We ran HSE06+SOC on BaAg2SnSe2S2 [C2] and found that its 600 K intrinsic carrier concentration is 2.7e+14 cm^-3 and its 900 K intrinsic carrier concentration is 2.1e+16 cm^-3.
We ran r²SCAN+SOC on LaAuGe [P63mc] (remark: The undoped crystal's own electrons and holes change the coefficient by 10 μV/K or more up to 10²⁰ per cm³ at 300 K, up to 10²⁰ at 600 K and up to 10²¹ at 900 K, and the second set's often at heavier doping and lower temperature too. Those values, of which some even have their sign reversed, hang on the overlap, and on giving electrons and holes the same relaxation time. r2SCAN can close a real gap) and found that its 300 K intrinsic carrier concentration is 4.4e+20 cm^-3, its 600 K intrinsic carrier concentration is 5e+20 cm^-3 and its 900 K intrinsic carrier concentration is 6.1e+20 cm^-3.
When LaAs2P3 [P21/m] is calculated with HSE06+SOC, the 300 K intrinsic carrier concentration is 2.4e+18 cm^-3, the 600 K intrinsic carrier concentration is 1.8e+19 cm^-3 and the 900 K intrinsic carrier concentration is 4.7e+19 cm^-3.
We ran HSE06+SOC on BaSn [Cmcm] and found that its 300 K intrinsic carrier concentration is 2.9e+20 cm^-3, its 600 K intrinsic carrier concentration is 3.3e+20 cm^-3 and its 900 K intrinsic carrier concentration is 4e+20 cm^-3.
When Ba4Hf3S10 [I4/mmm] is calculated with r²SCAN+SOC (remark: The undoped crystal's own electrons and holes change the coefficient by 10 μV/K or more up to 10¹⁹ per cm³ at 900 K, and the second set's often at heavier doping and lower temperature too. Those values hang on the gap, and on giving electrons and holes the same relaxation time. r2SCAN usually makes a gap too narrow. HSE06 gives these bands a gap of 1.43 eV), the 600 K intrinsic carrier concentration is 1.1e+16 cm^-3 and the 900 K intrinsic carrier concentration is 4.4e+17 cm^-3.
We ran r²SCAN+SOC on BaAg2SiTe3S [Cm] (remark: The undoped crystal's own electrons and holes change the coefficient by 10 μV/K or more up to 10¹⁸ per cm³ at 900 K, and the second set's often at heavier doping and lower temperature too. Those values hang on the gap, and on giving electrons and holes the same relaxation time. r2SCAN usually makes a gap too narrow. HSE06 gives these bands a gap of 1.28 eV) and found that its 600 K intrinsic carrier concentration is 6.2e+15 cm^-3 and its 900 K intrinsic carrier concentration is 2e+17 cm^-3.
When Ag2SiSe3 [Cmc21] is calculated with HSE06+SOC, the 900 K intrinsic carrier concentration is 3.2e+15 cm^-3.
When AgCuIn2Se4 [I-4] is calculated with r²SCAN+SOC (remark: The undoped crystal's own electrons and holes change the coefficient by 10 μV/K or more up to 10¹⁸ per cm³ at 300 K, up to 10¹⁹ at 600 K and up to 10²⁰ at 900 K, and the second set's often at heavier doping and lower temperature too. Those values, of which some even have their sign reversed, hang on the gap, and on giving electrons and holes the same relaxation time. r2SCAN usually makes a gap too narrow. HSE06 gives these bands a gap of 0.77 eV), the 300 K intrinsic carrier concentration is 2e+17 cm^-3, the 600 K intrinsic carrier concentration is 2.2e+18 cm^-3 and the 900 K intrinsic carrier concentration is 7.4e+18 cm^-3.
We ran r²SCAN+SOC on SmMgIn [P-62m] (remark: The undoped crystal's own electrons and holes change the coefficient by 10 μV/K or more up to 10²⁰ per cm³ at 300 K, up to 10²¹ at 600 K and up to 10²¹ at 900 K, and the second set's often at heavier doping and lower temperature too. Those values, of which some even have their sign reversed, hang on the overlap, and on giving electrons and holes the same relaxation time. r2SCAN can close a real gap. In the DFT code and without spin-orbit coupling, HSE06 gives these bands no gap) and found that its 300 K intrinsic carrier concentration is 2.4e+20 cm^-3, its 600 K intrinsic carrier concentration is 2.9e+20 cm^-3 and its 900 K intrinsic carrier concentration is 3.9e+20 cm^-3.
When chalcopyrite BeGeP2 is calculated with HSE06+SOC, the 900 K intrinsic carrier concentration is 3.9e+15 cm^-3.
When cadmium selenide [R3m] is calculated with HSE06+SOC, the 900 K intrinsic carrier concentration is 2.9e+15 cm^-3.
We ran r²SCAN+SOC on YPSe4 [P-1] and found that its 900 K intrinsic carrier concentration is 3.5e+16 cm^-3.